Computed values

When a (110)-oriented surface of TiVGe2Si2 (F222, orthorhombic) (t_film = 8.4 Å) is calculated with GGA-PBEsol, the D(E) averaged from about 0.2 eV below to about 0.2 eV above E_F is 0.792 states/eV per atom.
We ran PW91 on the (001) surface of B19 TiPt (Pmma) (19.3 Å film) and found that its D(E) averaged from about 0.2 eV below to about 0.2 eV above E_F is 1.001 states/eV per atom.
When a (100)-oriented surface of monoclinic CoGe (t_film = 17.4 Å) is calculated with GGA-PBEsol, the D(E) averaged from about 0.2 eV below to about 0.2 eV above E_F is 0.708 states/eV per atom.
We ran GGA-PBE on the (10-10) surface of NbCu (P63/mmc) (6.9 Å film) and found that its D(E) averaged from about 0.2 eV below to about 0.2 eV above E_F is 0.553 states/eV per atom.
When FeCoMnNi (P4mm, tetragonal) is calculated with GGA-PBEsol, the D(E) averaged from about 0.2 eV below to about 0.2 eV above E_F is 0.837 states/eV per atom, the mean Fermi speed is 2.605 10⁵ m/s, the electron spin polarization in an energy window around E_F is -62.07 % and the maximum local spin moment is 3.360 Bohr magnetons.
When the (001) surface of Ni (Fm-3m) (8.7 Å film) is calculated with GGA-PBEsol, the D(E) averaged from about 0.2 eV below to about 0.2 eV above E_F is 1.702 states/eV per atom, the electron spin polarization in an energy window around E_F is -79.39 % and the maximum local spin moment is 0.715 Bohr magnetons.
We ran PBE+D3(BJ) on a sheet of HfSTe (P3m1, trigonal) (3 layers thick) and found that its D(E) averaged from about 0.2 eV below to about 0.2 eV above E_F is 0.223 states/eV per atom.
We ran GGA-PBE on a (110)-oriented surface of CsCl-type YAu (t_film = 7.6 Å) and found that its D(E) averaged from about 0.2 eV below to about 0.2 eV above E_F is 0.857 states/eV per atom.
When HfZrSi2 (Pmn21, orthorhombic) is calculated with GGA-PBEsol, the D(E) averaged from about 0.2 eV below to about 0.2 eV above E_F is 0.237 states/eV per atom.
When a (010) film of Ga3Sn (roughly 8 angstroms thick, using the ordered phase's crystallographic axes) is calculated with revPBE+D3(BJ) (remark: doubtful), the D(E) averaged from about 0.2 eV below to about 0.2 eV above E_F is 0.242 states/eV per atom.
When a (11-20)-oriented surface of InGaTe2 (R-3m, rhombohedral) (t_film = 8.3 Å) is calculated with MS2, the D(E) averaged from about 0.2 eV below to about 0.2 eV above E_F is 0.344 states/eV per atom.
We ran PBE+D3(BJ) on a (010)-oriented surface of AgAl3 (C2/m, monoclinic) (t_film = 4.4 Å) and found that its D(E) averaged from about 0.2 eV below to about 0.2 eV above E_F is 0.332 states/eV per atom.
When a (010)-oriented surface of In3GaTe4 (P-1, triclinic) (t_film = 13.9 Å) is calculated with GGA-PBEsol, the D(E) averaged from about 0.2 eV below to about 0.2 eV above E_F is 0.262 states/eV per atom.
When the (111) surface of Pt3Al (Pm-3m) (8.9 Å film) is calculated with RPBE, the D(E) averaged from about 0.2 eV below to about 0.2 eV above E_F is 0.876 states/eV per atom.
When a (11-20)-oriented surface of CuCrSe2 (R3m, rhombohedral) (t_film = 7.3 Å) is calculated with DFT-LDA (remark: doubtful), the D(E) averaged from about 0.2 eV below to about 0.2 eV above E_F is 0.303 states/eV per atom and the electron spin polarization in an energy window around E_F is 49.67 %.
When a (010)-oriented surface of Sn2PbSi (P21/m, monoclinic) (t_film = 6.7 Å) is calculated with r2SCAN meta-GGA, the D(E) averaged from about 0.2 eV below to about 0.2 eV above E_F is 0.376 states/eV per atom.
When a (110) film of AlP (thickness ~10 Å, Sb replacing the outermost P atoms) is calculated with GGA-PBE, the D(E) averaged from about 0.2 eV below to about 0.2 eV above E_F is 0.091 states/eV per atom.
When a sheet of PtTe (R-3m, rhombohedral) (3 layers thick) is calculated with PBE+SOC, the D(E) averaged from about 0.2 eV below to about 0.2 eV above E_F is 0.505 states/eV per atom.
We ran GGA-PBEsol on a (11-20)-oriented surface of NbAlN2 (P-3m1, trigonal) (t_film = 5.8 Å) and found that its D(E) averaged from about 0.2 eV below to about 0.2 eV above E_F is 0.271 states/eV per atom.
When a sheet of CuSnO2 (P4mm, tetragonal) (1 ML) is calculated with rev-vdW-DF2 (remark: doubtful), the D(E) averaged from about 0.2 eV below to about 0.2 eV above E_F is 0.241 states/eV per atom.
When a (101)-oriented surface of Ni2B (I4/mcm, tetragonal) (t_film = 6.4 Å) is calculated with GGA-PBEsol, the D(E) averaged from about 0.2 eV below to about 0.2 eV above E_F is 0.647 states/eV per atom.
When the (10-10) surface of hcp Cu (P63/mmc) (10.9 Å film) is calculated with DFT-LDA, the D(E) averaged from about 0.2 eV below to about 0.2 eV above E_F is 0.354 states/eV per atom.
We ran r2SCAN meta-GGA on a sheet of PdBr2 (R-3m) (2 layers) and found that its D(E) averaged from about 0.2 eV below to about 0.2 eV above E_F is 1.902 states/eV per atom.
When a (11-20)-oriented surface of Ti3NbAl2C2 (P3m1, trigonal) (t_film = 7.7 Å) is calculated with r2SCAN meta-GGA, the D(E) averaged from about 0.2 eV below to about 0.2 eV above E_F is 0.608 states/eV per atom.